compound & functional & smallest bond length between C of the adsorbate and Ta of the surface [angstrom] & smallest bond length between H of the adsorbate and Ta of the surface [angstrom] & max. C-C bond length (adsorbate) [angstrom] & d(C–H) in the adsorbate [angstrom] \\
\hline
cyclo[CH2CH2CH2CH2CH] adsorbed on N-terminated ε-TaN(10-11) & rev-vdW-DF2 & 2.31 & 2.03 & 1.55 & 1.16 \\